Calculations on Pb3Zr2TiO9 (P3m1) with DFT (PBEsol) yield a lowest optical-branch frequency at the BZ center (negative for an imaginary mode) of 28.35 cm-1. Calculations on rhombohedral YNaSeTe (#160) with DFT (PBEsol) yield a lowest optical-branch frequency at the BZ center (negative for an imaginary mode) of 105.2 cm-1, an orientation-averaged phonon thermal conductivity at 300 K of 2.346 W/(m·K), a lattice contribution to the thermal conductivity normal to the c axis at 300 K of 2.948 W/(m·K), a c-axis κ_lat at 300 K of 1.141 W/(m·K) and a mean κ_lat of the monoisotopic crystal at T = 300 K of 2.377 W/(m·K). Calculations on trigonal Ir2YMgGe2 (#164) with r2SCAN meta-GGA yield a lowest optical-branch frequency at the BZ center (negative for an imaginary mode) of 78.23 cm-1. With DFT (PBEsol), we obtain for tetragonal MgTe (#136) a lowest optical-branch frequency at the BZ center (negative for an imaginary mode) of 12.72 cm-1, an orientation-averaged phonon thermal conductivity at 300 K of 3.191 W/(m·K), a lattice contribution to the thermal conductivity normal to the c axis at 300 K of 2.931 W/(m·K), a c-axis κ_lat at 300 K of 3.711 W/(m·K) and a mean κ_lat of the monoisotopic crystal at T = 300 K of 3.246 W/(m·K). With HSEsol, we obtain for hexagonal GaPt2Hf (#194) a lowest optical-branch frequency at the BZ center (negative for an imaginary mode) of 65.43 cm-1. With PET-OMAD-S (machine-learned potential), we obtain for rhombohedral Ge4STe3 (#166) a lowest optical-branch frequency at the BZ center (negative for an imaginary mode) of -90.01 cm-1. With DFT (PBEsol), we obtain for wolframite-type GaTaO4 (P2/c) (-1% uniaxial strain along [100]) a lowest optical-branch frequency at the BZ center (negative for an imaginary mode) of 113.3 cm-1, an average high-frequency dielectric constant of 5.073 and an orientationally averaged refractive index in the long-wavelength limit of 2.252. Calculations on trigonal CoFe2 (#164) (-3% biaxial strain in the (0001) plane) with EAM (force field) yield a lowest optical-branch frequency at the BZ center (negative for an imaginary mode) of 161.6 cm-1. With MACE-MPA-0 (machine-learned potential), we obtain for TaNiGa (P-6m2) a lowest optical-branch frequency at the BZ center (negative for an imaginary mode) of 100.8 cm-1. With HSE06 hybrid DFT, we obtain for tetragonal Ga3Rh2Pd (#123) a lowest optical-branch frequency at the BZ center (negative for an imaginary mode) of 56.54 cm-1. Calculations on Ti6HfAl (P-6m2) (+1% biaxial strain in the (0001) plane, other dimensions held) with HSE06 hybrid DFT yield a lowest optical-branch frequency at the BZ center (negative for an imaginary mode) of -84.51 cm-1. With r2SCAN+D4, we obtain for hexagonal CaCsCO3F (#187) a lowest optical-branch frequency at the BZ center (negative for an imaginary mode) of -96.72 cm-1, an average high-frequency dielectric constant of 2.538, an orientationally averaged refractive index in the long-wavelength limit of 1.593 and a signed birefringence (nε − nω) of -0.107. Calculations on Sn2O3 (R-3) (+2.4% biaxial strain in the (0001) plane, other dimensions held) with r2SCAN+rVV10 yield a lowest optical-branch frequency at the BZ center (negative for an imaginary mode) of 113.5 cm-1. With r2SCAN meta-GGA, we obtain for HfTiGe2O8 (I-4) (at 2 GPa) a lowest optical-branch frequency at the BZ center (negative for an imaginary mode) of 152.0 cm-1, an average high-frequency dielectric constant of 5.151, an orientationally averaged refractive index in the long-wavelength limit of 2.270 and a signed birefringence (nε − nω) of -0.088. Calculations on L12 Pt3Ti (#221) (-1% uniaxial strain along [111]) with HSE06 hybrid DFT yield a lowest optical-branch frequency at the BZ center (negative for an imaginary mode) of 100.2 cm-1. With r2SCAN meta-GGA, we obtain for tetragonal PdTa2 (#129) (at 2 GPa) a lowest optical-branch frequency at the BZ center (negative for an imaginary mode) of 81.63 cm-1. Calculations on trigonal InCaGeH (#156) with HISS yield a lowest optical-branch frequency at the BZ center (negative for an imaginary mode) of 118.1 cm-1. Calculations on MgP2O6 (C2/m) (on the lattice of MgAs2O6) with r2SCAN meta-GGA yield a lowest optical-branch frequency at the BZ center (negative for an imaginary mode) of -448.7 cm-1, an average high-frequency dielectric constant of 2.682 and an orientationally averaged refractive index in the long-wavelength limit of 1.638. Measurements on unstrained MgP2O6 (amorphous) find a refractive index of 1.4974 (at 546.1 nm). With SevenNet-l3i5 (machine-learned potential), we obtain for Ni3Sn (P63/mmc) (+0.8% biaxial strain in the (10-10) plane) a lowest optical-branch frequency at the BZ center (negative for an imaginary mode) of 83.10 cm-1. Calculations on orthorhombic Au3W (#47) with PET-OMAD-S (machine-learned potential) yield a lowest optical-branch frequency at the BZ center (negative for an imaginary mode) of 58.80 cm-1. With PET-OMat-S (machine-learned potential), we obtain for Nb2CrZn (P4/mmm) a lowest optical-branch frequency at the BZ center (negative for an imaginary mode) of 116.0 cm-1. With HSE06 hybrid DFT, we obtain for tetragonal Ru2LaSiAs (#107) (at 6 GPa) a lowest optical-branch frequency at the BZ center (negative for an imaginary mode) of 133.3 cm-1. Calculations on tetragonal AlCa3N3 (#123) (+2% uniaxial strain along [001]) with DFT (PBEsol) yield a lowest optical-branch frequency at the BZ center (negative for an imaginary mode) of 116.0 cm-1. Calculations on rhombohedral MgSe2 (#166) (+2.4% biaxial strain in the (0001) plane) with DFT (PBEsol) yield a lowest optical-branch frequency at the BZ center (negative for an imaginary mode) of 78.58 cm-1. With PET-OMat-S (machine-learned potential), we obtain for orthorhombic CuRhYLa (#38) a lowest optical-branch frequency at the BZ center (negative for an imaginary mode) of 68.64 cm-1. Calculations on rhombohedral Sn2HfSe6 (#148) with r2SCAN+D3(BJ) yield a lowest optical-branch frequency at the BZ center (negative for an imaginary mode) of 28.41 cm-1. With PET-MAD-S 1.6 (machine-learned potential), we obtain for rhombohedral Al5P3BiSb (#160) (+1.8% shear strain between [1-100] and [0001]) a lowest optical-branch frequency at the BZ center (negative for an imaginary mode) of 34.85 cm-1. Calculations on hexagonal InNi5 (#189) with DFT (PBEsol) yield a lowest optical-branch frequency at the BZ center (negative for an imaginary mode) of 132.2 cm-1. Calculations on B3 BeTe (-2.25% uniaxial strain along [110]) with DFT (PBEsol) yield a lowest optical-branch frequency at the BZ center (negative for an imaginary mode) of 475.5 cm-1, an orientation-averaged phonon thermal conductivity at 300 K of 85.83 W/(m·K) and a mean κ_lat of the monoisotopic crystal at T = 300 K of 168.4 W/(m·K). Calculations on tetragonal GaAsS4 (#82) with PET-OMAD-S+D3(BJ) (machine-learned potential) (remark: doubtful: it relaxed to a cell whose proportions differ from the given one's by over 8%) yield a lowest optical-branch frequency at the BZ center (negative for an imaginary mode) of 89.89 cm-1. Calculations on tetragonal Ru3Zr2Hf (#123) (-1.5% uniaxial strain along [001]) with MACE-MPA-0 (machine-learned potential) yield a lowest optical-branch frequency at the BZ center (negative for an imaginary mode) of 73.03 cm-1. Calculations on hexagonal InZr2N (#194) (+2% biaxial strain in the (11-20) plane) with r2SCAN meta-GGA yield a lowest optical-branch frequency at the BZ center (negative for an imaginary mode) of 60.84 cm-1.